First-principles data

formula  symmetry  system  functional  cleavage energy [J/m²]
ordered GaTe0.5Se0.5  P6_3mc  ultrathin sheet, 3 layers thick  LDA  0.16
SiS2 (silicon(IV) sulfide)  P2_1/c  ultrathin sheet, layer count 1  MACE-MPA-0+D3(BJ) (machine-learned potential)  0.23
orthorhombic molybdic anhydride  -  ultrathin sheet, 2 layers thick  optB88-vdW  0.49
Ge2SbBiS5  P3m1  ultrathin sheet, layer count 1  rev-vdW-DF2  0.31
YbGePI  R3m  ultrathin sheet, layer count 1  rev-vdW-DF2  0.38
WSSe  Cm  ultrathin sheet, layer count 1  PBE+D3(BJ)  0.55
HfSeS  Cm  sheet, 1 layer  r2SCAN+D3(BJ)  0.32
AuBr (aurous bromide)  P4_2/ncm  ultrathin sheet, layer count 1  PET-OMAD-S+D3(BJ) (machine-learned potential)  0.47
InGaSe2  P63mc  sheet, 2 layers  PBE+D3(BJ)  0.30
1T-stannic selenide  P-3m1  ultrathin sheet, 2 layers thick  PBE+D3(BJ)  0.37
WSeTe  P6_3mc  ultrathin sheet, 4 layers thick  PBE+D3(BJ)  0.72
Hf2ZrTiS8  P2/m  sheet, 1 layer  r2SCAN+D3(BJ)  0.35